DFT results

| formula | system | theory | remark | result |
|---|---|---|---|---|
| H interstitial in amorphous Ga-Sn-O (Ga:Sn = 1:1) | mean over sites | HSE06 | a learned potential made the glass; not checked against measurements; leaves out levels buried in the valence band, so may be too shallow; some of its traps are shallow in r2SCAN, and may ionise in a larger cell | occupied Kohn-Sham defect eigenvalue with respect to the CBM at charge -1, OH group beside two trapped electrons -0.91 eV |
| oxygen vacancy in amorphous In–W–O (In:W = 5:1) | mean over 3 sites with 2 In around the O site | HSE06 | a learned potential made the glass; probably too shallow; leaves out levels buried in the valence band | position of the filled Kohn-Sham defect state relative to the CBM, q = 0 -1.29 eV |